Calculated properties

Calculations on CaPO3 (P2_1/c, #14) with r2SCAN shifted to the HSE06 gap yield a direct-transition absorption onset at α = 1 × 10⁴ cm⁻¹ of 7.16 eV, a calculated onset energy in excess of the band gap Eg of 0.19 eV, a direct-transition absorption onset at α = 10 × 10⁴ cm⁻¹ of 7.42 eV, a direct-transition absorption coefficient α(589 nm) of 0.00 per μm and an ideal solar cell efficiency η (thickness L = 0.5 μm, direct absorption) of 0.0 %.
Calculations on SrNiSn2 (Pnma, #62) with r2SCAN yield a DOS at EF with SOC of 0.41 per eV per atom.